Simulation summary

When V3SnC2 [P63/mmc] is calculated with optB86b-vdW, the DOS near EF (about ±0.4 eV) is 0.858 states/eV per atom.